{"compound": "TiNbC2", "space_group": "R-3m, no. 166", "method": "PBEsol", "electron-phonon resistivity at 300 K [μΩ cm]": 16.5}
{"compound": "Y2MoAl3", "space_group": "R-3m, no. 166", "system": "in the Sc2MoAl3 lattice", "method": "r2SCAN", "electron-phonon resistivity at 300 K [μΩ cm]": 46.1}
{"compound": "Ta2Rh", "space_group": "I4/mcm, no. 140", "method": "PBEsol", "electron-phonon resistivity at 300 K [μΩ cm]": 56.4}
{"compound": "Sc3MgO", "space_group": "Pm-3m", "system": "on the lattice of Sc3ZnO", "method": "PBEsol", "electron-phonon resistivity at 300 K [μΩ cm]": 20.2}
{"compound": "VMoN", "space_group": "P4/nmm, no. 129", "method": "r2SCAN", "electron-phonon resistivity at 300 K [μΩ cm]": 69.3}
{"compound": "BaAuZnIn", "space_group": "R3m, no. 160", "method": "PBEsol", "electron-phonon resistivity at 300 K [μΩ cm]": 53.3}
{"compound": "Hf2MoAu", "space_group": "Fm-3m", "method": "PBEsol", "remark": "doubtful: two programs disagree under PBEsol", "electron-phonon resistivity at 300 K [μΩ cm]": 18.5}
{"compound": "Pd", "space_group": "Fm-3m, no. 225", "system": "+0.8% strain applied along the [111] axis", "lab value": "unstrained Pd (fcc, Fm-3m): resistivity 10.8 μΩ cm (273 K)", "method": "r2SCAN", "electron-phonon resistivity at 300 K [μΩ cm]": 9.6}
{"compound": "ordered NbW0.5Mo1.5", "space_group": "Cmm2, no. 35", "method": "r2SCAN", "electron-phonon resistivity at 300 K [μΩ cm]": 7.9}
{"compound": "TiAuZn2", "space_group": "F-43m, no. 216", "method": "PBEsol", "electron-phonon resistivity at 300 K [μΩ cm]": 36.6}
{"compound": "Ti2GaN", "space_group": "R-3m", "method": "PBEsol", "electron-phonon resistivity at 300 K [μΩ cm]": 21.7}
{"compound": "SrTiIr", "space_group": "P4/nmm, no. 129", "method": "r2SCAN", "electron-phonon resistivity at 300 K [μΩ cm]": 91.0}
{"compound": "Sc2HfN", "space_group": "Immm", "method": "PBEsol", "electron-phonon resistivity at 300 K [μΩ cm]": 33.6}
{"compound": "SrCuNiP2", "space_group": "I-4m2", "method": "r2SCAN", "electron-phonon resistivity at 300 K [μΩ cm]": 22.5}
{"compound": "TiZr5C3", "space_group": "R3, no. 146", "system": "in the TiTa5C3 lattice", "method": "r2SCAN", "electron-phonon resistivity at 300 K [μΩ cm]": 60.4}
{"compound": "LuGa3Al2", "space_group": "P-3m1, no. 164", "method": "r2SCAN", "electron-phonon resistivity at 300 K [μΩ cm]": 15.0}
{"compound": "NbW7", "space_group": "P4/mmm, no. 123", "method": "r2SCAN", "electron-phonon resistivity at 300 K [μΩ cm]": 5.5}
{"compound": "ScTaB4", "space_group": "P6/mmm, no. 191", "method": "PBEsol", "electron-phonon resistivity at 300 K [μΩ cm]": 7.6}
{"compound": "HfTiNbC3", "space_group": "I4mm", "method": "PBEsol", "electron-phonon resistivity at 300 K [μΩ cm]": 19.4}
{"compound": "Zr4InGa", "space_group": "I422", "method": "r2SCAN", "electron-phonon resistivity at 300 K [μΩ cm]": 42.5}
{"compound": "LaTiCu2Ga", "space_group": "I-4m2, no. 119", "system": "in the LaTiIr2Ga lattice", "method": "PBEsol", "electron-phonon resistivity at 300 K [μΩ cm]": 79.3}
{"compound": "Y2ZrAl6", "space_group": "P6/mmm, no. 191", "method": "PBEsol", "electron-phonon resistivity at 300 K [μΩ cm]": 17.3}
{"compound": "Ti6NbMoC4", "space_group": "R3m, no. 160", "method": "PBEsol", "electron-phonon resistivity at 300 K [μΩ cm]": 51.7}
{"compound": "La2ZrN3", "space_group": "P-3m1", "method": "PBEsol", "electron-phonon resistivity at 300 K [μΩ cm]": 22.8}
{"compound": "TiW2Nb3C3", "space_group": "R3, no. 146", "method": "r2SCAN", "electron-phonon resistivity at 300 K [μΩ cm]": 25.6}
{"compound": "ZrRhCuSi2", "space_group": "I-4m2, no. 119", "method": "PBEsol", "electron-phonon resistivity at 300 K [μΩ cm]": 30.2}
{"compound": "BaCu2B2", "space_group": "I4/mmm", "method": "PBEsol", "electron-phonon resistivity at 300 K [μΩ cm]": 16.2}
{"compound": "HfTi2", "space_group": "P-6m2, no. 187", "method": "PBEsol", "electron-phonon resistivity at 300 K [μΩ cm]": 53.5}
{"compound": "AlZrIn6", "space_group": "P4/mmm, no. 123", "system": "in the MgZrIn6 lattice", "method": "PBEsol", "electron-phonon resistivity at 300 K [μΩ cm]": 28.9}
{"compound": "RuZn6", "space_group": "Fm-3m", "method": "r2SCAN", "electron-phonon resistivity at 300 K [μΩ cm]": 47.9}
{"compound": "Hf3Ru2Cu", "space_group": "P4/mmm, no. 123", "method": "r2SCAN", "remark": "doubtful", "electron-phonon resistivity at 300 K [μΩ cm]": 28.2}
{"compound": "MgScAu2", "space_group": "P63/mmc, no. 194", "method": "r2SCAN", "electron-phonon resistivity at 300 K [μΩ cm]": 24.3}